* Mn2CrGe (Fm-3m): DFT-r2SCAN μ_Mn 3.74 μB, μ_Cr -3.35 μB
* Ta3FeRu2 (Cmmm): DFT-r2SCAN μ_Fe 2.16 μB, μ_Ru 0.13 μB